Simulation summary

compound, space group, system, method, effective mass of electrons [m0]
ordered Si1.5Ge1.5N4, "Pm, #6", "(001) biaxial strain, ε = -0.75%", PBE, 0.45
Zr3N2O3, "Cmc2_1, #36", "(001) biaxial strain, ε = -0.75%", PBE, 1.20